Computed values

Zr2Nb2CoIrSi4 in C222, no. 21 | BEEF-vdW | density of states within about 0.2 eV of the Fermi level: 0.904 states/eV per atom | spin polarisation near the Fermi level: -9.52 % | largest spin moment on one atom: 0.957 μB
HgCuSTe in R3m | mTASK | density of states within about 0.2 eV of the Fermi level: 0.577 states/eV per atom
RuGe2Al6 in P-62m, no. 189 | rev-vdW-DF2 | density of states within about 0.2 eV of the Fermi level: 0.285 states/eV per atom
Mo2Si3C5 in R3m, no. 160, (0001) in-plane biaxial strain of +2%, no out-of-plane cell relaxation | HISS | density of states within about 0.2 eV of the Fermi level: 0.274 states/eV per atom | energy relative to the unstrained cell: 15.73 meV/atom | mean in-plane stress, positive in tension: 11.02 GPa
AuZn5 in P-62m, no. 189, pressurized to 7.5 GPa | TM | density of states within about 0.2 eV of the Fermi level: 0.151 states/eV per atom
WRhPt in Imm2, no. 44 | r²SCAN+SOC | density of states within about 0.2 eV of the Fermi level: 0.578 states/eV per atom | mean Fermi velocity: 5.702 10⁵ m/s
Ir2CuAl in P4mm | r²SCAN | density of states within about 0.2 eV of the Fermi level: 0.733 states/eV per atom | mean Fermi velocity: 3.569 10⁵ m/s | Drude plasma energy (mean over directions): 5.114 eV | Drude plasma energy (in the basal plane): 5.924 eV | Drude plasma energy (along c): 2.877 eV | resistivity times mean free path, ρλ (mean over directions): 9.061 10⁻¹⁶ Ω m²
YZnSn2 in P4/nmm, no. 129, (001) in-plane biaxial strain of +1%, no out-of-plane cell relaxation | r²SCAN+SOC | density of states within about 0.2 eV of the Fermi level: 0.373 states/eV per atom | energy relative to the unstrained cell: 2.344 meV/atom | mean in-plane stress, positive in tension: 1.572 GPa
LaCu2Zn3 in P6/mmm, no. 191 | rev-vdW-DF2 | density of states within about 0.2 eV of the Fermi level: 0.495 states/eV per atom
Ru2PtNi in Cmmm | r²SCAN | density of states within about 0.2 eV of the Fermi level: 1.383 states/eV per atom | mean Fermi velocity: 3.828 10⁵ m/s | Drude plasma energy (mean over directions): 7.645 eV | resistivity times mean free path, ρλ (mean over directions): 4.258 10⁻¹⁶ Ω m²
CuInSn in P42/mmc, no. 131, with the lattice vectors of AuInSn | GGA-PBEsol | density of states within about 0.2 eV of the Fermi level: 0.390 states/eV per atom | Drude plasma energy (mean over directions): 7.298 eV | Drude plasma energy (in the basal plane): 7.388 eV | Drude plasma energy (along c): 7.115 eV | resistivity times mean free path, ρλ (mean over directions): 10.53 10⁻¹⁶ Ω m² | resistivity times mean free path, ρλ (in the basal plane): 10.24 10⁻¹⁶ Ω m²
CaLiAs in I4/mmm, no. 139 | OFR2 | density of states within about 0.2 eV of the Fermi level: 0.155 states/eV per atom
TiV2Sn in Ama2 | GGA-PBEsol | density of states within about 0.2 eV of the Fermi level: 1.708 states/eV per atom
TiNb2Mn3 in P4/mmm, +1% uniaxial strain along [100] | r²SCAN+rVV10 | density of states within about 0.2 eV of the Fermi level: 0.522 states/eV per atom | spin polarisation near the Fermi level: -47.83 % | largest spin moment on one atom: 0.566 μB
SnSeTe in P-3m1, no. 164, with the lattice vectors of TiSeTe | HSEsol | density of states within about 0.2 eV of the Fermi level: 0.410 states/eV per atom
TaN in P-62m, at 2 GPa | HSE | density of states within about 0.2 eV of the Fermi level: 0.066 states/eV per atom
Mo3Ru5 in P-6m2, no. 187 | HSE | density of states within about 0.2 eV of the Fermi level: 0.708 states/eV per atom
Y2ZrN3 in P-3m1 | HSE12s | density of states within about 0.2 eV of the Fermi level: 0.165 states/eV per atom | shear modulus (Hill average): 155.1 GPa | Young's modulus (Hill average): 373.5 GPa | elastic constant C11: 413.2 GPa | elastic constant C12: 107.8 GPa | elastic constant C13: 107.5 GPa
Fe5In in P-3m1, no. 164 | r²SCAN | density of states within about 0.2 eV of the Fermi level: 0.389 states/eV per atom | spin polarisation near the Fermi level: -18.09 % | largest spin moment on one atom: 2.900 μB
AgNi3Al4 in Cmmm, no. 65 | HSE | density of states within about 0.2 eV of the Fermi level: 0.243 states/eV per atom | shear modulus (Hill average): 66.45 GPa | Young's modulus (Hill average): 173.7 GPa | Poisson's ratio (Hill average): 0.307 | longitudinal speed of sound in a polycrystal: 6.136 km/s | transverse speed of sound in a polycrystal: 3.238 km/s
Fe5Pb in P-3m1 | WC | density of states within about 0.2 eV of the Fermi level: 0.682 states/eV per atom | spin polarisation near the Fermi level: -26.56 % | largest spin moment on one atom: 2.559 μB
Mo2RuCu in Cmmm, no. 65 | GGA-PBEsol | density of states within about 0.2 eV of the Fermi level: 0.682 states/eV per atom | mean Fermi velocity: 4.686 10⁵ m/s | shear modulus (Hill average): 112.0 GPa | Young's modulus (Hill average): 294.9 GPa | Drude plasma energy (mean over directions): 6.242 eV | resistivity times mean free path, ρλ (mean over directions): 7.614 10⁻¹⁶ Ω m²
CdNbNi2 in P4/mmm, no. 123 | GGA-PBEsol | density of states within about 0.2 eV of the Fermi level: 0.696 states/eV per atom | shear modulus (Hill average): 56.21 GPa | Young's modulus (Hill average): 151.2 GPa | elastic constant C11: 217.7 GPa | elastic constant C12: 121.9 GPa | elastic constant C13: 145.0 GPa
SrAgCu2 in R-3m | HSE | density of states within about 0.2 eV of the Fermi level: 0.321 states/eV per atom | mean Fermi velocity: 7.764 10⁵ m/s